First-principles data

cubic barium bismuth zinc oxide Ba2BiZnO6 [Fm-3m] was studied in r²SCAN, where its bulk modulus equals 109 GPa.
orthorhombic cesium nickel oxide Cs2NiO4 [Pnma] was studied in r2SCAN+U, where its bulk modulus equals 26 GPa.
Within r²SCAN, Sc5Ta2B13 [Cmcm] is found to have a bulk modulus of 224 GPa.
Within r2SCAN+rVV10, Na3Li2SrNbNiAs4 [P1] is found to have a bulk modulus of 46 GPa.
Within r²SCAN, cubic Al1 Ge1 O6 Sr2 [Fm-3m] is found to have a bulk modulus of 181 GPa.
Within r2SCAN+rVV10, TlAs2O6 [P-31m] is found to have a bulk modulus of 128 GPa.
Within r2SCAN+rVV10, monoclinic Al2 Ca3 Ge2 O12 Sr1 [Pm] is found to have a bulk modulus of 189 GPa.
cubic O5 Si2 Tl2 [Fm-3] was studied in r²SCAN, where its bulk modulus equals 23 GPa.